transition-state theory on rev-vdW-DF2//r²SCAN+rVV10 (no better than guessing on published processes) gives the initial uptake of SiH2I2 after the inhibitor butanethiol (100 Pa; a layer with a one-molecule gap in each cell wherever it stays) on bare TiN(100) substrate compared with an amorphous Si₃N₄ substrate exposing 4.3 NH₂ and 4.3 NH sites per nm² (P_prec = 10 Pa) (remark: this method missed its lab check on sticking probabilities; first steps on ideal surfaces, not a film's selectivity; one patch of a glass that a learned potential made; the limits are for a further step that takes 1 s or no time; the slab has a lower form; this approach missed its lab check on selectivity; uptake on TiN(100) is rough) a lower bound of log10 of the TiN(100)-to-Si₃N₄ uptake-rate ratio at 250 °C of -11.8, a lower bound of log10 of the TiN(100)-to-Si₃N₄ uptake-rate ratio at 400 °C of -11.6, a lower bound of log10 of the TiN(100)-to-Si₃N₄ uptake-rate ratio at 550 °C of -11.5, a log10(r_TiN(100)/r_Si₃N₄) upper bound (250 °C) of -4.7, a log10(r_TiN(100)/r_Si₃N₄) upper bound (400 °C) of -3.4 and a log10(r_TiN(100)/r_Si₃N₄) upper bound (550 °C) of -2.6.